Simulation summary

1. rhombohedral Ag2AuInBr6 in R3: r2SCAN+rVV10 electron mass (in the ab plane) 0.26 m_e, electron mass (along c) 0.36 m_e
2. BaMg2H6 in P4/mmm: r2SCAN meta-GGA electron mass (in the ab plane) 0.38 m_e, electron mass (along c) 0.49 m_e
3. orthorhombic InGeF5 in Immm: r2SCAN meta-GGA electron mass (along a) 0.60 m_e, electron mass (along b) 0.73 m_e, electron mass (along c) 1.7 m_e
4. C12H14N2O2S in P21: r2SCAN+rVV10 electron mass (along b) 0.85 m_e, electron mass (along a) 9.5 m_e
5. trigonal ThP2O6F2 in P-3m1: r2SCAN+rVV10 electron mass (in the ab plane) 6.6 m_e, electron mass (along c) 11 m_e
6. triclinic BaMo(BO3)2 in P-1: r2SCAN+U electron mass (at 3° from a) 1.2 m_e, electron mass (at 28° from the normal to the ac plane) 13 m_e, electron mass (at 13° from the normal to the ab plane) 33 m_e
7. Cs2InAs in Amm2: r2SCAN+rVV10 electron mass (along a) 0.52 m_e, electron mass (along b) 1.5 m_e, electron mass (along c) 2.6 m_e
8. triclinic C6H13Cl2NO in P-1: r2SCAN+rVV10 electron mass (at 21° from [101]) 1.5 m_e, electron mass (at 24° from [10−1]) 4.3 m_e, electron mass (at 24° from the normal to the ac plane) 11 m_e